Calculated properties

* HgPH3 (P21/m), sheet, 2 layers: HISS+SOC ionization potential 5.3 eV